First-principles data

With PBE, we obtain for hexagonal HfNbC2 (P-6m2, hexagonal) a ΔE_f of -0.66 eV per atom.